Simulation summary

r2SCAN+U+rVV10 gives Na2CeVCl8 (P2/m) a computed minimum vertical gap between the valence and conduction bands of 0.09 eV.

DFT (r2SCAN) predicts that LaGaC (#12) has an elastic tensor component C46 of -11.3 GPa.

DFT (r2SCAN) gives KNaZnO2 (C2/c) an elastic tensor component C11 of 99.5 GPa, an elastic tensor component C12 of 55.7 GPa, an elastic tensor component C13 of 54.4 GPa, an elastic tensor component C22 of 81.5 GPa, an elastic tensor component C23 of 28.8 GPa and an elastic tensor component C33 of 117 GPa.

r2SCAN+U gives RbBaCrF6 (Imma) a zz component of the Rb electric-field-gradient tensor in its principal axis system of -5.52 ×10²¹ V/m², an asymmetry parameter η of the Rb EFG tensor of 0.64, an unsigned quadrupole coupling constant (QCC) of Rb of 17.8 MHz, a Rb NQR frequency ν_NQR (highest line) of 9.50 MHz, a zz component of the Ba electric-field-gradient tensor in its principal axis system of 10.6 ×10²¹ V/m² and an asymmetry parameter η of the Ba EFG tensor of 0.34.

hybrid DFT (HSE06) gives K2PtCl6-type Rb2RuCl6 a computed minimum vertical gap between the valence and conduction bands of 1.87 eV.

r2SCAN+U predicts that SrVMoO6 (P1) has an atomic volume of 13.6 Å³/atom.

DFT (r2SCAN) gives La3Rh2Zn9 (Immm) an absorption cross section per particle volume (C_abs/V) for a small sphere immersed in water, 400 to 700 nm of 20 μm²/μm³ and an absorption cross section per particle volume (C_abs/V) for a small sphere immersed in water, 700 to 1350 nm of 4.3 μm²/μm³.

r2SCAN+U gives ScInCrF6 (C2) a magnetization M of 0.44 Bohr magnetons per atom.

DFT (r2SCAN) predicts that ScMgAl2 (#123) has a reflectance at a wavelength of 450 nm of 58 %, a reflectance at a wavelength of 550 nm of 59 %, a reflectance at a wavelength of 633 nm of 60 % and a reflectance at a wavelength of 650 nm of 60 %.

DFT (r2SCAN) gives Mg14CuBi (P-6m2) a zz component of the Bi electric-field-gradient tensor in its principal axis system of 18.1 ×10²¹ V/m², an asymmetry parameter η of the Bi EFG tensor of 0.00, an unsigned quadrupole coupling constant (QCC) of Bi of 184 MHz and a Bi NQR frequency ν_NQR (highest line) of 30.7 MHz.

r2SCAN+rVV10 shifted to the HSE06 gap gives NbOCl2 (C2) a static index of refraction (electronic only) of 2.27, an ε_inf of 5.17, a n(589 nm) of 2.46, a long-wavelength refractive-index anisotropy of 0.483, a double refraction for 589 nm light of 0.728 and a direct optical absorption onset E_onset at 1 μm⁻¹ of 2.05 eV.

DFT (r2SCAN) gives Mg2MnB6 (#55) a Fermi-level DOS projected onto Mn 3d orbitals (per eV per Mn atom) of 0.29 and a Fermi-level DOS projected onto B 2p orbitals (per eV per B atom) of 0.086.